Calculated properties

Within optB88-vdW//rev-vdW-DF2, the RhCl(PF3)2* + B* → Rh(PF3)2* + BCl* step on the (111) surface of Rh (remark: this method puts whole depositions too far uphill) is found to have a ΔE of reaction with adsorbates at infinite separation of -0.35 eV.